First-principles data

RPBE on r2SCAN geometries gives substitutional Cu on the Ru site in amorphous Ru72B28 (site-averaged) (remark: not checked against measurements; a learned potential made the glass; sites were chosen for an easy hop of the host's atom) an energy barrier for hopping into an adjacent Ru vacancy of 0.36 eV.
RPBE on r2SCAN geometries gives Au on Ru's site in amorphous Ru37Ta37N26 (mean over sites) (remark: not checked against measurements; a learned potential made the glass; only 1 site gave a value; sites were chosen for an easy hop of the host's atom) an energy barrier for hopping into an adjacent Ru vacancy of 0.12 eV and a relative activation energy for vacancy hopping vs Ru (barrier difference less binding) of -0.73 eV.
PBEsol on r2SCAN geometries gives substitutional W on the Ru site in amorphous Ru72B28 (site-averaged) (remark: not checked against measurements; a learned potential made the glass; other atoms move most in some hops; sites were chosen for an easy hop of the host's atom) an energy barrier for hopping into an adjacent Ru vacancy of 0.65 eV.
DFT (r2SCAN) gives Rh on Ru's site in amorphous Ru37Ta37N26 (mean over sites) (remark: not checked against measurements; a learned potential made the glass; only 2 sites gave a value; sites were chosen for an easy hop of the host's atom) an energy barrier for hopping into an adjacent Ru vacancy of 1.23 eV.
RPBE on r2SCAN geometries gives Al on Ru's site in amorphous Ru46W28N26 (mean over sites) (remark: not checked against measurements; a learned potential made the glass; only 1 site gave a value; sites were chosen for an easy hop of the host's atom) an energy barrier for hopping into an adjacent Ru vacancy of 0.50 eV and a relative activation energy for vacancy hopping vs Ru (barrier difference less binding) of -0.07 eV.